Simulation summary

## (2×2)-O_hcp/Ru(0001) at θ_O = 0.25, Cl atom (bonded to W, and to 2 Ru of the surface) of intact adsorbed WCl5, coverage 0.99 × 10¹⁴ cm⁻²
RPBE ΔSCF on r2SCAN+rVV10 geometries results
remark: its lab check passed, but had no case like this
Cl 2p3/2 core-level binding energy relative to EF (calibrated against one experimental peak): 199.02 eV